Simulation summary

When tetragonal intermetallic TaRhNi2 [I4/mmm] is calculated with rMS-RPBEl, the mean atomic volume is 13 Å³ per atom.
We ran DFT (PBEsol) on orthorhombic indium vanadate (+0.8% uniaxial strain along [100]) and found that its wavenumber of the lowest-lying optical phonon at the Brillouin zone centre (negative if imaginary) is 101.6 cm⁻¹, its average high-frequency dielectric constant is 4.173 and its polarization-averaged long-wavelength refractive index is 2.043.